| Crystal | Symmetry | System | Functional | Density of electronic states g(E) within roughly 0.4 eV on either side of the Fermi level [states/eV per atom] |
|---|---|---|---|---|
| Pt2CuAl | P4/mmm | Ga(Al) center, 1 in every 8 substituted | r²SCAN | 0.208 |